{"compound": "quartz (SiO2)", "space_group": "P3221", "system": "C at the O position neighboring C at the O position (C_O–C_O), charge +1, spin 1/2, about C1 symmetry, nucleus: Si with 2 O at 1.57 Å and 2 C at 1.82 to 1.87 Å, 1.87 Å from the atom with the most spin", "method": "DFT-HSE06", "remark": "this charge is never the stable one; the isotropic part lacks core polarization", "isotropic ²⁹Si hyperfine coupling a [MHz]": 14.2, "axial ²⁹Si hyperfine coupling b (A∥ = a + 2b) [MHz]": -36.0}
{"compound": "the gas-phase dissociative ionization e⁻ + SiF2(NHMe) → SiF(NHMe)⁺ + F + 2 e⁻", "method": "r2SCAN-D4//ωB97X-D3(BJ)", "remark": "not checked against measurements", "thermochemical threshold energy at 0 K [eV]": 13.52}